Computed values

| Crystal | Case | Method | Remark | Result |
|---|---|---|---|---|
| amorphous HfO2 with 6.7 OH per nm², then modified (added HCl: 0.8 per nm²) | recoil ejection of H2O from the surface, kick along the outward normal to the group H2O as a whole, which has 1 O-Hf bond to the surface and whose O lies 0.73 Å below the highest atom, 1.19 nm² cell at 0 K, one trajectory after a recoil of 1.911 eV | r2SCAN molecular dynamics | may be off, as the trajectory didn't conserve energy well; a learned potential made the glass | Δr<sub>max</sub> of the slab atoms as the ejected H<sub>2</sub>O comes clear 0.32 angstrom |
| α-cristobalite SiO2(101) with 4.9 single silanols per nm², then modified (added HCl: 0.6 per nm²) | recoil ejection of H2O from the surface, kick along the outward normal to the group H2O as a whole, which has no covalent bonds to the surface and whose O lies 0.34 Å below the highest atom, 1.63 nm² cell at 0 K, one trajectory after a recoil of 0.7042 eV | r2SCAN molecular dynamics | may be off, as the trajectory didn't conserve energy well | Δr<sub>max</sub> of the slab atoms as the ejected H<sub>2</sub>O comes clear 0.23 angstrom |
| β-Si<sub>3</sub>N<sub>4</sub> (10-10), starting from the bare surface, with 3 O in place of 2 N at 3.0 per nm² | recoil ejection of SiO3 from the surface, 27.13 eV recoil along the outward surface normal applied to SiO<sub>3</sub> as a unit, bridging ligands included, 1 Si-N and 3 O-Si surface bonds, Si 1.04 Å beneath the topmost atom, 1.32 nm² supercell, T = 0 K, single MD trajectory | r2SCAN molecular dynamics | - | Δr<sub>max</sub> of the slab atoms as the ejected SiO<sub>3</sub> comes clear 0.87 angstrom |
| pristine Ge(100) in the p(2×2) buckled-dimer reconstruction after an uptake of 0.8 O atoms nm⁻² | recoil ejection of GeO from the surface, recoil of 5.461 eV along the outward normal given to the entire GeO group with the ligands it shares with neighbours, 2 Ge–Ge and 1 O–Ge surface bonds, Ge 0.07 Å beneath the top atom, cell area 1.28 nm², 0 K, one trajectory | r2SCAN molecular dynamics | - | Δr<sub>max</sub> of the slab atoms as the ejected GeO comes clear 0.92 angstrom |